compound, case, functional, remark, shortest Bi-Bi distance within the cluster [Å], shortest distance to a surface O atom [Å], net Bader charge on the cluster [e], net Hirshfeld spin moment on the cluster [μB], adhesion energy against the free cluster frozen in this shape (positive if bound) [eV]
supported 5-atom Bi cluster on hydroxylated m-HfO2(-111) bearing 2.3 terminal and 2.3 bridging OH groups per square nanometre, most stable of the structures adsorbed flat, r²SCAN+rVV10, the flat form isn't level, 2.82, 2.39, 0.28, 0.9, 2.17